{"compound": "monoclinic HfO₂", "system": "Zr–Nb defect pair (ZrHf–NbHf), charge -1, spin 1, about C1 symmetry, nucleus: O with 3 Hf at 2.12 to 2.20 Å and 1 Nb at 2.25 Å, 2.25 Å from the atom with the most spin", "method": "DD-PBE0 on HSE06 geometries", "¹⁷O A_iso [MHz]": 1.55, "anisotropic ¹⁷O hyperfine coupling constant b (A∥ = a + 2b) [MHz]": 1.02, "nuclear quadrupole coupling constant of ¹⁷O [MHz]": -1.04, "Voronoi spin population of the atom [electrons]": 0.048}
{"compound": "alpha-Al2O3", "space_group": "R-3c", "system": "Y on Al's site next to Y on Al's site, charge -1, spin 1/2, about C1 symmetry, nucleus: O with 2 Al at 1.79 to 1.94 Å and 2 Y at 2.08 to 2.18 Å, 2.08 Å from the atom with the most spin", "method": "r²SCAN on HSE06 geometries", "remark": "in a test radical the isotropic part was over 25% off the all-electron value", "¹⁷O A_iso [MHz]": -3.99, "anisotropic ¹⁷O hyperfine coupling constant b (A∥ = a + 2b) [MHz]": -3.91}